Simulation summary

PBEsol on HSE06 geometries gives Ca on Al's site next to a vacancy of O in α-Al2O3 (R-3c) (charge 0, spin 1/2, about C1 symmetry, nucleus: Ca with 5 O at 2.09 to 2.44 Å, part of the defect, 3.03 Å from the atom with the most spin) a ⁴³Ca nuclear quadrupole coupling constant of -4.61 MHz and a Voronoi atomic spin population ρ of 0.182 electrons.
DD-PBE0 on HSE06 geometries gives Ca on Al's site next to Ga on Al's site in wurtzite AlN (P63mc) (charge 0, spin 1/2, about C1 symmetry, nucleus: Ca with 5 N at 2.18 to 2.92 Å, part of the defect, 2.22 Å from the atom with the most spin) a ⁴³Ca nuclear quadrupole coupling constant of -3.97 MHz and a Voronoi atomic spin population ρ of 0.047 electrons.
PBEsol on HSE06 geometries predicts that a complex of O-site C and Hf-site Ca (C_O–Ca_Hf) in baddeleyite-type HfO₂ (charge -1, spin 1/2, on the O site with 3 Hf at a mean 2.08 Å, about C1 symmetry, nucleus: Ca with 6 O at 2.20 to 2.41 Å, part of the defect, 2.93 Å from the atom with the most spin) has a ⁴³Ca nuclear quadrupole coupling constant of -3.76 MHz and a Voronoi atomic spin population ρ of 0.001 electrons.